Calculated properties

Compound; Space group; System; Functional; Remark; Result
BeHg6Te7 (beryllium mercury telluride); R3; Cd-on-Hg substitution (site 1 of 2), site fraction 1/12; DFT-HSE06; -; "calculated width of the largest electronic gap close to EF 0.517 eV; calculated occupied-unoccupied gap 0.517 eV"
AlIn2PSb2(100) slab; I-4m2; 8.8 Å thin film; HISS+SOC; -; calculated direct band gap 1.629 eV
CaCl2O4; -; neutral Ca vacancy in a sheet, cell size N_atoms = 28; optB88-vdW; -; "total magnetic moment per cell 2 μ_B; highest spin moment of any atom 0.106 μ_B"
TiAuGa2; P4/mmm; -; MS0; -; electronic density of states near the Fermi level (within about 0.4 eV) 0.450 states/eV per atom
Ca2PdAu; P4/mmm; -; optB88-vdW; -; electronic density of states near the Fermi level (within about 0.4 eV) 0.439 states/eV per atom
ZnAl intermetallic; P4/mmm; -; DFT-HSE06; doubtful: it includes the strain energy of another functional's geometry; E_f 0.05 eV per atom
Ga8S2SeTe5; Pm; -; PET-OMAD-S+D3(BJ) (machine-learned potential); -; incompressibility 34 GPa
Br9Nb2S4Tl5; C2/m; Cd-on-Tl substitution (6-fold site), site fraction 1/10; rev-vdW-DF2; doubtful: it includes the strain energy of another functional's geometry; substitution energy 1.36 eV
YFe4Sn6 intermetallic; -; (001)-oriented film, film thickness ~9 Å, plane indexed on the ordered lattice; HISS; -; calculated band gap Eg 0.00 eV
NiCu; P63/mmc; (10-10) surface, 4.3 Å film; DFT (LDA); -; vacuum work function 5.32 eV
SrCuGa6 intermetallic; P4/mmm; -; DFT-r2SCAN; -; calculated band gap Eg 0.00 eV
Y3CuAl3 intermetallic; P-1; neutral Al vacancy (next to 2 Al), 28-atom supercell, referenced to the pure elements; SevenNet-l3i5 (machine-learned potential); -; E_form 1.49 eV
NaInGe (sodium indium germanide); F-43m; neutral Ge vacancy, 24-atom supercell, referenced to the pure elements; MACE-MPA-0 (machine-learned potential); -; E_form 0.39 eV
CrRh2 intermetallic; I41/amd; (001) surface plane, 11.3 Å thin film; DFT-PBEsol; -; total magnetic moment per atom 0.54 μB/atom
Ni3Ga2Al intermetallic; P-3m1; (11-20) surface plane, 8.1 Å thin film; DFT-PBEsol; -; electronic density of states near the Fermi level (within about 0.2 eV) 0.520 states/eV per atom
FeGeK2Te4; I-42m; Ga-on-Fe substitution, site fraction 1/4; DFT-r2SCAN; -; "cell parameter a 8.599 Å; unit-cell edge length c 7.102 Å; doped-site bond distance d_avg, averaged over the 4 nearest neighbours 2.661 Å; change in average atomic volume -0.220 %"